Within B3LYP-D4/C-PCM, the fourth transition state in the aqueous cleavage of the Ge-N bond of GeF3-NH2 (a cluster model of the oxidised surface of a nitride of Ge) by HF (3 further explicit waters, etchant at 1 mol/L, associative path; at this point: Ge-N breaks and 3 H transfers) is found to have an interatomic distance r(Ge-N) for the bond to the departing group of 2.892 Å and an imaginary frequency (absolute value) of 147 cm⁻¹.

Within B3LYP-D4/C-PCM, the fourth intermediate in the aqueous cleavage of the Ge-N bond of GeF3-NHGe(OH)3 (a cluster model of the oxidised surface of a nitride of Ge) by H3PO4 (3 further explicit waters, etchant at 1 mol/L, associative path; at this point: adduct) is found to have an interatomic distance r(Ge-N) for the bond to the departing group of 2.027 Å.